First-principles data

formula, space group, method, result, expt.
YCr(BO3)2, R-3, r²SCAN, density 4.22 g/cc; energy above the convex hull of competing phases 14 meV atom⁻¹; cohesive energy 6.64 eV per atom, -
Au7ZnAl2, I4/mmm, r²SCAN, density 14.07 g/cc; energy above the convex hull of competing phases 19 meV atom⁻¹; cohesive energy 3.47 eV per atom; total density of states (TDOS) at E_F 0.29 per eV per atom, -
CuZrTiS4, Imma, GGA-PBEsol, density 4.29 g/cc; total density of states (TDOS) at E_F 0.52 per eV per atom, -
Cu2NiTeO6, I212121, r2SCAN+U+rVV10, density 6.30 g/cc; energy above the convex hull of competing phases 17 meV atom⁻¹, -
Ag2CdSnTe3S, Cm, r²SCAN, density 5.71 g/cc; energy above the convex hull of competing phases 25 meV atom⁻¹; cohesive energy 2.78 eV per atom, -
MgB2O4, Pbcn, r²SCAN, density 2.69 g/cc; energy above the convex hull of competing phases 69 meV atom⁻¹; cohesive energy 6.33 eV per atom, -
Na6Be8O11, P-1, r²SCAN, density 2.50 g/cc; energy above the convex hull of competing phases 4 meV atom⁻¹; cohesive energy 5.16 eV per atom, -
TiCrC2, R-3m, GGA-PBEsol, density 5.76 g/cc; energy above the convex hull of competing phases 112 meV atom⁻¹; total density of states (TDOS) at E_F 0.45 per eV per atom, -
BaCaSn, Pnma, r²SCAN, density 4.30 g/cc; energy above the convex hull of competing phases -58 meV atom⁻¹; cohesive energy 3.29 eV per atom, -
ScHf, P-6m2, r²SCAN, density 8.00 g/cc; energy above the convex hull of competing phases 39 meV atom⁻¹; cohesive energy 5.16 eV per atom; total density of states (TDOS) at E_F 1.12 per eV per atom, -
antifluorite Na2Te, -, r²SCAN, density 2.99 g/cc; cohesive energy 2.60 eV per atom, "density = 2.9 g/cm³, cohesive energy = 2.52 eV per atom (heats of formation)"
MgTi2O4, I41/a, r2SCAN+U, density 3.89 g/cc; energy above the convex hull of competing phases -13 meV atom⁻¹, "MgTi2O4 (spinel, Fd-3m): density = 4.05 g/cm³ (pycnometry)"
Ta4Fe2N, Fd-3m, r²SCAN, density 14.36 g/cc; energy above the convex hull of competing phases -30 meV atom⁻¹; cohesive energy 7.09 eV per atom; total density of states (TDOS) at E_F 0.42 per eV per atom, -
SrP2, Pna21, r²SCAN, density 3.06 g/cc; energy above the convex hull of competing phases 96 meV atom⁻¹; cohesive energy 3.71 eV per atom, -
Ga2Si2O7, P21/c, r²SCAN, density 4.24 g/cc; energy above the convex hull of competing phases 32 meV atom⁻¹; cohesive energy 5.74 eV per atom, -
CoFe3(PO4)4, Pm, r2SCAN+U, density 3.68 g/cc; energy above the convex hull of competing phases 20 meV atom⁻¹, -